First-principles data

Compound & Case & Theory & Remark & Shortest distance from the molecule's C to the surface's H [Å] & Height of the precursor's Ru above the undisturbed layer's top heavy atom [Å] & Net Bader charge of the adsorbed molecule [e] \\
\hline
amorphous Si3N4 with 4.3 NH2 and 4.3 NH per nm² & bis(ethylcyclopentadienyl)ruthenium adsorbed on a full inhibitor layer of dichlorodimethylsilane (bound by SiMe2Cl2 + H* → SiC2H6Cl* + HCl; 2.6 per nm²), less one molecule per cell,, 1.16 nm² cell & r²SCAN+rVV10 & one patch of a glass that a learned potential made; the slab has a lower form & 2.31 & 1.3 & 0.00 \\